Calculated properties

| Compound | Case | Method | Remark | Change in E_ads with respect to the pristine surface (positive = less strongly bound) [eV] |
|---|---|---|---|---|
| CH3 adsorbate on the Mo(110) slab with a pre-existing adlayer of 2.3 Cp rings/nm² | supercell area of 1.75 nm² | optB88-vdW//rev-vdW-DF2 | the same calculation in rev-vdW-DF2 missed its lab check on clean surfaces; the clean surface's cell may differ in width | 0.00 |
| Ru(dmbd)(CO)3 adsorbed on Ru(0001) precovered with 7.5 NH per nm² | 1.59 nm² cell, dmbd: 2,3-dimethylbutadiene | optB88-vdW//rev-vdW-DF2 | the same calculation in rev-vdW-DF2 missed its lab check on clean surfaces; a ligand is bound by another atom than usual; an adsorbed state may be short-lived | 0.88 |
| H* on EtCp-precovered Rh(111) (2.5 EtCp/nm²) | supercell area of 1.57 nm² | optB88-vdW//rev-vdW-DF2 | the same calculation in rev-vdW-DF2 missed its lab check on clean surfaces; the clean surface's cell may differ in width | 0.12 |